Formula	Symmetry	System	Theory	Remark	Result
La3Mo2N6W	C2/m	-	PBEsol	doubtful: it relaxed to a cell whose proportions differ from the given one's by over 8%	mean atomic volume 14.0 Å³ per atom
Cd3HgS7Zn3	R3m	neutral Zn-site vacancy (site 3 of 3), pure-element reservoirs, 42-atom supercell	PBEsol	doubtful	formation energy 4.04 eV
CoNi2Sn4	C2/m	(110) surface, 11.3 Å film	HSE06	-	theoretical E_gap 0.00 eV
Ti4TaRu	C2/m	-	r2SCAN-L	-	N(E) within ~0.2 eV of EF 1.153 states/eV per atom